With HSE06 ΔSCF on r²SCAN geometries, we obtain for an O atom (neighbours Ga at 1.84 Å (which has 4 O), Ga at 1.88 Å (4 O), In at 2.29 Å (6 O), Zn at 2.39 Å (5 O); 3.27 Å from the defect) at interstitial H (charge -1; as H on metal; nearest metals Ga at 1.5 Å, Zn at 2.3 Å, Ga at 2.5 Å, Ga at 2.9 Å and Zn at 3.0 Å) in amorphous InGaZnO4 (remark: not checked against measurements; a learned potential made the glass; the structure isn't a minimum in HSE06; usually not the lowest form at this charge; without the cell's charged background, about 0.2 eV higher per unit of positive charge) a core-level O 1s binding-energy shift (relative to its element's mean in the defect-free film) of 0.23 eV.